Simulation summary

formula	space group	system	theory	remark	result
ZnMnTe2	P-4m2	temperature: 300	hybrid DFT (HSE06)	without scattering by spins	phonon thermal conductivity in the direction of highest conductivity at 300 K from HSE06 Boltzmann transport calculations 11.43 W/m·K; mean lattice contribution to the thermal conductivity at 300 K with all elements monoisotopic (Boltzmann equation, HSE06) 11.40 W/m·K; κ_ph(300 K) along a from HSE06 Boltzmann transport calculations 11.43 W/m·K; κ_ph,b (300 K, HSE06 BTE) 11.43 W/m·K; HSE06 lattice thermal conductivity κ_lat in the c direction at 300 K from the phonon Boltzmann equation 10.60 W/m·K
Cs2CdSnTe4	I-42m	temperature: 300	hybrid DFT (HSE06)	-	phonon thermal conductivity in the direction of highest conductivity at 300 K from HSE06 Boltzmann transport calculations 1.09 W/m·K; mean lattice contribution to the thermal conductivity at 300 K with all elements monoisotopic (Boltzmann equation, HSE06) 0.61 W/m·K; fraction of the scattering of heat-carrying phonons arising from four-phonon (4ph) processes in an HSE06 Boltzmann transport calculation at 300 K 15.2 %; κ-weighted median phonon MFP (HSE06, BTE, 300 K) 8.3 nm; κ_ph(300 K) along a from HSE06 Boltzmann transport calculations 0.36 W/m·K; κ_ph,b (300 K, HSE06 BTE) 0.36 W/m·K
Al₄TiO₈	C2/m, #12	-	hybrid DFT (HSE06)	-	phonon thermal conductivity in the direction of highest conductivity at 300 K from HSE06 Boltzmann transport calculations 30.80 W/m·K; κ_L enhancement of the isotopically pure crystal over natural abundance at 300 K in HSE06 0.48 %
ordered Cd₀.₂₅Zn₀.₇₅S	P4̄3m, #215	-	hybrid DFT (HSE06)	-	phonon thermal conductivity in the direction of highest conductivity at 300 K from HSE06 Boltzmann transport calculations 16.43 W/m·K
YHS	P-6m2	temperature: 300	hybrid DFT (HSE06)	-	phonon thermal conductivity in the direction of highest conductivity at 300 K from HSE06 Boltzmann transport calculations 31.20 W/m·K; mean lattice contribution to the thermal conductivity at 300 K with all elements monoisotopic (Boltzmann equation, HSE06) 29.03 W/m·K; fraction of the scattering of heat-carrying phonons arising from four-phonon (4ph) processes in an HSE06 Boltzmann transport calculation at 300 K 7.0 %; κ-weighted median phonon MFP (HSE06, BTE, 300 K) 62.3 nm; κ_ph(300 K) along a from HSE06 Boltzmann transport calculations 31.20 W/m·K; κ_ph,b (300 K, HSE06 BTE) 31.20 W/m·K
Cd₄BeS₅	I4̄, #82	-	hybrid DFT (HSE06)	-	phonon thermal conductivity in the direction of highest conductivity at 300 K from HSE06 Boltzmann transport calculations 7.04 W/m·K
Zn2SnSiN4	Pmn21	-	hybrid DFT (HSE06)	-	phonon thermal conductivity in the direction of highest conductivity at 300 K from HSE06 Boltzmann transport calculations 43.43 W/m·K
ordered CdSe₀.₅S₀.₅	P3m1, #156	-	hybrid DFT (HSE06)	-	phonon thermal conductivity in the direction of highest conductivity at 300 K from HSE06 Boltzmann transport calculations 10.34 W/m·K